{"compound": "Sc4ZrCd5", "space_group": "P4/mmm", "method": "BEEF-vdW", "mean density of states in a window of roughly ±0.2 eV centred on EF [states/eV per atom]": 1.123}
{"compound": "CsBaH3", "space_group": "Pm-3m", "method": "SevenNet-0 (machine-learned potential)", "longitudinal acoustic velocity (polycrystalline average) [km s⁻¹]": 2.775, "S-wave velocity of the polycrystalline material [km s⁻¹]": 1.686, "Debye temperature from elastic constants [K]": 185.8}
{"compound": "RuCo2Pt4Ni", "space_group": "P2/m", "method": "PET-OMat-S (machine-learned potential)", "bulk modulus B [GPa]": 196}
{"compound": "Lu4Pd5In", "space_group": "P4/mmm", "system": "on the lattice of Sc4Pd5In", "method": "SevenNet-l3i5 (machine-learned potential)", "elastic modulus C44 [GPa]": 31.51, "polycrystalline Poisson's ratio ν (Hill average)": 0.423, "longitudinal acoustic velocity (polycrystalline average) [km s⁻¹]": 3.906, "S-wave velocity of the polycrystalline material [km s⁻¹]": 1.430, "Debye temperature from elastic constants [K]": 183.4}
{"compound": "Hf2N", "space_group": "I41/amd", "system": "+0.8% uniaxial strain along [110]", "method": "DFT (PBEsol)", "volume per atom [Å3/atom]": 15.2}
{"compound": "Ba2TiO2S2", "space_group": "P21/m", "method": "DFT (r2SCAN)", "mean bond length between the Ti site and its 2 nearest neighbours [angstrom]": 1.770}
{"compound": "FeGa4Al", "space_group": "I4/mcm", "system": "+1% uniaxial strain along [110]", "method": "DFT (PBEsol)", "volume per atom [Å3/atom]": 15.3}
{"compound": "C14H12CoN2O10", "space_group": "P-1", "system": "at 2 GPa", "method": "hybrid DFT (HSE06)", "theoretical Eg [eV]": 2.59}